Simulation summary

| Formula | Space group | System | Method | Remark | Result |
|---|---|---|---|---|---|
| rhombohedral Mn2NiTl2O6 | #148 | - | HSE06 | - | calculated smallest valence-to-conduction band separation at the same k-point 3.39 eV; density 5.64 g/cm³; E_compound − E_competing phases -36 meV per atom |
| InAsSe | Pnma | - | DD-RSH-CAM with spin-orbit coupling | - | calculated VBM–CBM gap 1.5 eV |
| Fe5Ga3Ge2 | Cmcm | - | PBEsol+DMFT at 600 K with a fixed double counting | - | proportion of states on the magnetic ions at the poorer edge of the DMFT band gap, defined as 0 if the gap is absent or set by a broad band 0.00 %; mean persistent Fe moment (DMFT) 1.27 μ_B |
| Sr2NdMn3O9 | C2/c | - | PBEsol+DMFT at 600 K | 4f levels left out; 4f moments left out | proportion of states on the magnetic ions at the poorer edge of the DMFT band gap, defined as 0 if the gap is absent or set by a broad band 0.00 %; mean persistent Mn moment (DMFT) 3.24 μ_B |
| (110)-oriented orthorhombic Ho3O4Cl surface | #63 | - | r²SCAN+rVV10 | - | surface formation energy 1.1 J m⁻² |
| triclinic NaBaAs3O9·3H2O | #2 | - | r²SCAN0 | - | volume per atom 13 A^3/atom |
| NdCoZn4 | P-6m2 | (11-21) surface | r²SCAN | - | work function 3.8 eV |
| rhombohedral Ge3Te4 | #166 | - | rev-vdW-DF2 | - | density 6.27 g/cm³; E_compound − E_competing phases 30 meV per atom; DOS(EF) 0.64 per eV per atom |
| cubic AcAs | #225 | - | r²SCAN | - | shear modulus μ 41 GPa; elastic modulus 101 GPa |
| cubic SnNi2O4 | #227 | - | r²SCAN+U | - | K0 185 GPa |
| RuSi4P4 | P1 | (101) surface | r²SCAN | may be polar | surface formation energy 1.5 J m⁻² |
| orthorhombic VZn2O4 | #74 | - | r²SCAN | - | shear modulus μ 61 GPa; elastic modulus 166 GPa |
| Cu2CoO4 | Fd-3m | - | r²SCAN | - | net magnetization 0.1 μB per atom |
| trigonal CoTmCl | #164 | - | r²SCAN+rVV10 | 4f moments left out; the magnetic order is undecided | maximum local magnetic moment 1.52 μ_B; magnetisation μ0M 0.20 T; abs(P(EF)) 8 %; energy of the lowest non-ferromagnetic order relative to the ferromagnetic state 0.0 meV per magnetic atom |
| tetragonal ZrZnN2 | #141 | - | r²SCAN | - | density 6.61 g/cm³; E_compound − E_competing phases 77 meV per atom; cohesive energy 5.23 eV/atom |
| hexagonal Y2CSe | #194 | - | r²SCAN | - | density 5.49 g/cm³; E_compound − E_competing phases 12 meV per atom; cohesive energy 5.99 eV/atom |
| Ag3AsS3 | R3c | (10-11) surface | r²SCAN | - | surface formation energy 0.3 J m⁻² |
| tetragonal Bi2LuO4Br | #123 | - | r²SCAN | - | K0 77 GPa |
| rhombohedral LuBiB2O6 | #148 | - | GW (G0W0 from r²SCAN) | - | calculated VBM–CBM gap 5.9 eV |
| tetragonal MnTiSb | #129 | - | r²SCAN | - | maximum local magnetic moment 3.53 μ_B; magnetisation μ0M 0.00 T; abs(P(EF)) 0.00 %; energy of the lowest non-ferromagnetic order relative to the ferromagnetic state -22 meV per magnetic atom |
| tetragonal Nb2CeSr2N6 | #139 | - | r²SCAN | - | volume per atom 15 A^3/atom |
| hexagonal GaCuHf | #194 | - | r²SCAN | - | calculated VBM–CBM gap 0.0 eV |
| (111)-oriented cubic Al2PtLi surface | #225 | - | GGA-PBEsol | - | surface formation energy 1.3 J m⁻² |
| MgPuO4 | Cmmm | - | r²SCAN | - | K0 136 GPa |
| cubic Mo2ZnO4 | #227 | - | r²SCAN+U | - | enthalpy of formation -1.9 eV/atom |
| monoclinic Fe5ZrSi3 | #11 | - | r²SCAN | - | density 6.55 g/cm³; E_compound − E_competing phases 16 meV per atom; cohesive energy 5.17 eV/atom; DOS(EF) 0.45 per eV per atom |
| orthorhombic BaGe2 | #62 | - | r²SCAN+rVV10 | - | shear modulus μ 21 GPa; elastic modulus 53 GPa |
| triclinic Tl2GeS3 | #2 | - | r²SCAN+rVV10 | - | enthalpy of formation -0.5 eV/atom |
| hexagonal Na2O2 | #189 | - | r²SCAN | - | shear modulus μ 35 GPa; elastic modulus 87 GPa |
| orthorhombic Al2Zn2Ti3 | #65 | - | r²SCAN | the magnetic order is undecided | maximum local magnetic moment 0.71 μ_B; magnetisation μ0M 0.00 T; abs(P(EF)) 0.00 %; energy of the lowest non-ferromagnetic order relative to the ferromagnetic state -4 meV per magnetic atom |
| orthorhombic Fe2Sr3O5 | #71 | transition: Néel | HSE06 fit to orders | - | T_N^MF (HSE06, energy mapping) 410 K; θCW (HSE06, fit to magnetic configurations) -404 K; magnon band width W_mag (HSE06 fit to spin configurations) 54 meV; magnon speed from a fit to HSE06 energies of magnetic configurations 23.5 km/s |
| monoclinic Zn3Te2S | #9 | - | r²SCAN+rVV10 | - | enthalpy of formation -0.6 eV/atom |